First-principles data

Task: estimate the transition-state theory on r2SCAN+rVV10 result for FC6H4NH2 adsorbed on bare Ru(0001) (1.01 nm² cell).
Answer: Arrhenius activation energy for molecular desorption (250 °C) 3.34 eV, log10 of the attempt frequency for molecular desorption in s⁻¹ at 250 °C 19.1, 150 °C rate constant for desorption as the intact molecule, as log10(k/s⁻¹) -20.7, 250 °C rate constant for desorption as the intact molecule, as log10(k/s⁻¹) -13.1, 350 °C rate constant for desorption as the intact molecule, as log10(k/s⁻¹) -7.9 and 450 °C rate constant for desorption as the intact molecule, as log10(k/s⁻¹) -4.3

Q: What does transition-state theory on optB88-vdW//r2SCAN+rVV10 give for HfCl4 adsorbed on a full inhibitor layer of pentanenitrile (bound by BuCN → C5H8N* + ½ H2; 2.7 per nm²), less one molecule per cell, on bare W(110) (1.48 nm² cell) (remark: not checked against measurements; with estimated vibrations)?
A: The Arrhenius activation energy for molecular desorption (250 °C) is 2.11 eV, the 150 °C rate constant for desorption as the intact molecule, as log10(k/s⁻¹) is -6.8, the 250 °C rate constant for desorption as the intact molecule, as log10(k/s⁻¹) is -2.0 and the 350 °C rate constant for desorption as the intact molecule, as log10(k/s⁻¹) is 1.3.

Q: What does transition-state theory on HSE06-D3(BJ)//r2SCAN+rVV10 give for butanethiol adsorbed on GaN(0001) slab in which three of every four top gallium atoms carry OH and the fourth carries H<sub>2</sub>O (1.05 nm² cell) (remark: not checked against measurements; the polar slab has an unscreened field; the slab has a lower form)?
A: The Arrhenius activation energy for molecular desorption (250 °C) is 0.56 eV, the 150 °C rate constant for desorption as the intact molecule, as log10(k/s⁻¹) is 10.6, the 250 °C rate constant for desorption as the intact molecule, as log10(k/s⁻¹) is 11.9 and the 350 °C rate constant for desorption as the intact molecule, as log10(k/s⁻¹) is 12.8.

Q: What does transition-state theory on rev-vdW-DF2//r2SCAN+rVV10 give for (cyclopentadienyl)tris(dimethylamido)hafnium adsorbed on a full inhibitor layer of benzotriazole (bound by benzotriazole + OH* → C6H4N3* + H2O; 2.1 per nm²), less one molecule per cell, on a-SiO<sub>2</sub> (4.1 OH/nm²) (1.45 nm² cell) (remark: not checked against measurements; one patch of a glass that a learned potential made; the reference layer relaxed to a lower form; the slab has a lower form; with estimated vibrations)?
A: The Arrhenius activation energy for molecular desorption (250 °C) is 0.76 eV, the 150 °C rate constant for desorption as the intact molecule, as log10(k/s⁻¹) is 10.1, the 250 °C rate constant for desorption as the intact molecule, as log10(k/s⁻¹) is 11.8 and the 350 °C rate constant for desorption as the intact molecule, as log10(k/s⁻¹) is 13.0.

Task: estimate the transition-state theory on rev-vdW-DF2//r2SCAN+rVV10 result for imidazole adsorbed on Mo(110) (clean surface) (1.12 nm² cell) (remark: this method missed its lab check on desorption).
Answer: Arrhenius activation energy for molecular desorption (250 °C) 2.27 eV, 150 °C rate constant for desorption as the intact molecule, as log10(k/s⁻¹) -8.5, 250 °C rate constant for desorption as the intact molecule, as log10(k/s⁻¹) -3.3, 350 °C rate constant for desorption as the intact molecule, as log10(k/s⁻¹) 0.2 and 450 °C rate constant for desorption as the intact molecule, as log10(k/s⁻¹) 2.7

Q: What does transition-state theory on HSE06-D3(BJ)//r2SCAN+rVV10 give for methoxo(methyl)bis(methylcyclopentadienyl)hafnium adsorbed on a full inhibitor layer of bis(dimethylamino)dimethylsilane (bound by SiMe2(NMe2)2 + H* → SiC4H12N* + C2H7N; 1.7 per nm²), less one molecule per cell, on a-HfO<sub>2</sub> (6.7 OH/nm²) (1.19 nm² cell) (remark: not checked against measurements; one patch of a glass that a learned potential made; with estimated vibrations)?
A: The Arrhenius activation energy for molecular desorption (250 °C) is 1.55 eV, the 150 °C rate constant for desorption as the intact molecule, as log10(k/s⁻¹) is 0.2, the 250 °C rate constant for desorption as the intact molecule, as log10(k/s⁻¹) is 3.8 and the 350 °C rate constant for desorption as the intact molecule, as log10(k/s⁻¹) is 6.2.

Q: What does transition-state theory on r2SCAN+rVV10 give for trichloro(cyclopentadienyl)hafnium adsorbed on a-TiO<sub>2</sub> (4.1 OH/nm²) (1.46 nm² cell) (remark: not checked against measurements; one patch of a glass that a learned potential made)?
A: The Arrhenius activation energy for molecular desorption (250 °C) is 1.69 eV, the log10 of the attempt frequency for molecular desorption in s⁻¹ at 250 °C is 19.2, the 150 °C rate constant for desorption as the intact molecule, as log10(k/s⁻¹) is -1.0, the 250 °C rate constant for desorption as the intact molecule, as log10(k/s⁻¹) is 2.9, the 350 °C rate constant for desorption as the intact molecule, as log10(k/s⁻¹) is 5.5 and the 450 °C rate constant for desorption as the intact molecule, as log10(k/s⁻¹) is 7.3.

Q: What does transition-state theory on HSE06-D3(BJ)//r2SCAN+rVV10 give for bis(ethylcyclopentadienyl)ruthenium adsorbed on a full inhibitor layer of (dimethylamino)trimethylsilane (bound by SiMe3(NMe2) → SiC4H12N* + CH3*; 0.9 per nm²) on bare amorphous Al2O3 (1.11 nm² cell) (remark: not checked against measurements; one patch of a glass that a learned potential made; with estimated vibrations)?
A: The Arrhenius activation energy for molecular desorption (250 °C) is 1.28 eV, the 150 °C rate constant for desorption as the intact molecule, as log10(k/s⁻¹) is 3.0, the 250 °C rate constant for desorption as the intact molecule, as log10(k/s⁻¹) is 5.9 and the 350 °C rate constant for desorption as the intact molecule, as log10(k/s⁻¹) is 7.9.

Task: estimate the transition-state theory on rev-vdW-DF2//r2SCAN+rVV10 result for tetrakis(tert-butoxo)hafnium adsorbed on Pt(111) (clean surface) (1.67 nm² cell) (remark: this method missed its lab check on desorption; its electronic state is in doubt).
Answer: Arrhenius activation energy for molecular desorption (250 °C) 1.97 eV, 150 °C rate constant for desorption as the intact molecule, as log10(k/s⁻¹) -1.1, 250 °C rate constant for desorption as the intact molecule, as log10(k/s⁻¹) 3.4, 350 °C rate constant for desorption as the intact molecule, as log10(k/s⁻¹) 6.4 and 450 °C rate constant for desorption as the intact molecule, as log10(k/s⁻¹) 8.5

Task: estimate the transition-state theory on r2SCAN+rVV10 result for benzenethiol adsorbed on amorphous Si<sub>3</sub>N<sub>4</sub> with 4.3 NH<sub>2</sub> and 4.3 NH per 100 Å² of surface (1.16 nm² cell) (remark: not checked against measurements; one patch of a glass that a learned potential made; the slab has a lower form).
Answer: Arrhenius activation energy for molecular desorption (250 °C) 0.71 eV, log10 of the attempt frequency for molecular desorption in s⁻¹ at 250 °C 17.2, 150 °C rate constant for desorption as the intact molecule, as log10(k/s⁻¹) 8.7, 250 °C rate constant for desorption as the intact molecule, as log10(k/s⁻¹) 10.4, 350 °C rate constant for desorption as the intact molecule, as log10(k/s⁻¹) 11.4 and 450 °C rate constant for desorption as the intact molecule, as log10(k/s⁻¹) 12.2

Q: What does transition-state theory on rev-vdW-DF2//r2SCAN+rVV10 give for bis(ethylcyclopentadienyl)ruthenium adsorbed on a full inhibitor layer of (dimethylamino)trimethylsilane (bound by SiMe3(NMe2) + H* → SiC3H9* + C2H7N; 2.7 per nm²), less one molecule per cell, on amorphous WO<sub>3</sub> surface bearing 4.1 OH groups per square nanometer, a model of the native oxide on W metal (1.46 nm² cell) (remark: not checked against measurements; one patch of a glass that a learned potential made; with estimated vibrations)?
A: The Arrhenius activation energy for molecular desorption (250 °C) is 0.69 eV, the 150 °C rate constant for desorption as the intact molecule, as log10(k/s⁻¹) is 10.1, the 250 °C rate constant for desorption as the intact molecule, as log10(k/s⁻¹) is 11.6 and the 350 °C rate constant for desorption as the intact molecule, as log10(k/s⁻¹) is 12.7.

Task: estimate the transition-state theory on r2SCAN+rVV10 result for MoOF4 adsorbed on a full inhibitor layer of acetylacetone (enol) (bound by Hacac → C5H7O2* + ½ H2; 3.4 per nm²) on bare (100) face of TiN (1.78 nm² cell) (remark: not checked against measurements; each molecule is taken to wait as the bound ion; its electronic state is in doubt; the adsorbed precursor is ionized, so this holds only at about one per cell; with estimated vibrations).
Answer: Arrhenius activation energy for molecular desorption (400 °C) 1.71 eV, log10 of the attempt frequency for molecular desorption in s⁻¹ at 400 °C 15.9, 250 °C rate constant for desorption as the intact molecule, as log10(k/s⁻¹) -0.6, 400 °C rate constant for desorption as the intact molecule, as log10(k/s⁻¹) 3.1 and 550 °C rate constant for desorption as the intact molecule, as log10(k/s⁻¹) 5.4

Q: What does transition-state theory on rev-vdW-DF2//r2SCAN+rVV10 give for (cyclopentadienyl)tris(dimethylamido)hafnium adsorbed on a full inhibitor layer of butyl(dimethylamino)dimethylsilane (bound by SiMe2(nBu)(NMe2) → SiC8H20N* + ½ H2; 1.3 per nm²), less one molecule per cell, on Cu(111) (clean surface) (1.48 nm² cell) (remark: not checked against measurements; with estimated vibrations)?
A: The Arrhenius activation energy for molecular desorption (250 °C) is 0.95 eV, the 150 °C rate constant for desorption as the intact molecule, as log10(k/s⁻¹) is 7.7, the 250 °C rate constant for desorption as the intact molecule, as log10(k/s⁻¹) is 9.9 and the 350 °C rate constant for desorption as the intact molecule, as log10(k/s⁻¹) is 11.4.

Task: estimate the transition-state theory on rev-vdW-DF2//r2SCAN+rVV10 result for H2O adsorbed on a full inhibitor layer of aniline (bound by aniline + OH* → C6H6N* + H2O; 3.9 per nm²) on a-Ta<sub>2</sub>O<sub>5</sub> (4.7 OH/nm²) (1.27 nm² cell) (remark: r2SCAN+rVV10 missed its lab check on layers' densities and losses; one patch of a glass that a learned potential made; the slab has a lower form).
Answer: Arrhenius activation energy for molecular desorption (250 °C) 0.68 eV, 150 °C rate constant for desorption as the intact molecule, as log10(k/s⁻¹) 8.0, 250 °C rate constant for desorption as the intact molecule, as log10(k/s⁻¹) 9.6, 350 °C rate constant for desorption as the intact molecule, as log10(k/s⁻¹) 10.6 and 450 °C rate constant for desorption as the intact molecule, as log10(k/s⁻¹) 11.3

Task: estimate the transition-state theory on r2SCAN+rVV10 result for MoCl5 adsorbed on hydroxylated (-111) surface of monoclinic ZrO<sub>2</sub>, with 4.5 bridging OH groups per nm² (1.33 nm² cell) (remark: not checked against measurements; includes a rearrangement of the surface).
Answer: Arrhenius activation energy for molecular desorption (250 °C) 3.21 eV, log10 of the attempt frequency for molecular desorption in s⁻¹ at 250 °C 17.8, 150 °C rate constant for desorption as the intact molecule, as log10(k/s⁻¹) -20.4, 250 °C rate constant for desorption as the intact molecule, as log10(k/s⁻¹) -13.1, 350 °C rate constant for desorption as the intact molecule, as log10(k/s⁻¹) -8.1 and 450 °C rate constant for desorption as the intact molecule, as log10(k/s⁻¹) -4.6

Q: What does transition-state theory on optB88-vdW//r2SCAN+rVV10 give for MoO2Cl2 adsorbed on a full inhibitor layer of (dimethylamino)trimethylsilane (bound by SiMe3(NMe2) + H* → SiC3H9* + C2H7N; 3.4 per nm²), less one molecule per cell, on amorphous InGaZnO4 with 6.9 OH per nm² (1.16 nm² cell) (remark: not checked against measurements; one patch of a glass that a learned potential made; the slab has a lower form; with estimated vibrations)?
A: The Arrhenius activation energy for molecular desorption (400 °C) is 1.23 eV, the 250 °C rate constant for desorption as the intact molecule, as log10(k/s⁻¹) is 5.0, the 400 °C rate constant for desorption as the intact molecule, as log10(k/s⁻¹) is 7.7 and the 550 °C rate constant for desorption as the intact molecule, as log10(k/s⁻¹) is 9.4.

Q: What does transition-state theory on rev-vdW-DF2//r2SCAN+rVV10 give for bis(cyclopentadienyl)cobalt adsorbed on a full inhibitor layer of (dimethylamino)trimethylsilane (bound by SiMe3(NMe2) → SiC5H14N* + ½ H2; 2.0 per nm²) on Co(0001) (clean surface) (1.47 nm² cell) (remark: not checked against measurements; its electronic state is in doubt; with estimated vibrations)?
A: The Arrhenius activation energy for molecular desorption (250 °C) is 0.53 eV, the 150 °C rate constant for desorption as the intact molecule, as log10(k/s⁻¹) is 10.1, the 250 °C rate constant for desorption as the intact molecule, as log10(k/s⁻¹) is 11.4 and the 350 °C rate constant for desorption as the intact molecule, as log10(k/s⁻¹) is 12.2.